Calculated properties

PtNiSi2 in Pmn21, (100) surface, 5.2 Å film
functional: r²SCAN+rVV10
density of states within about 0.2 eV of the Fermi energy: 0.419 states/eV per atom

PaPt3 in P63/mmc, (0001) surface, 5.0 Å film
functional: GGA-PBEsol
density of states within about 0.2 eV of the Fermi energy: 0.567 states/eV per atom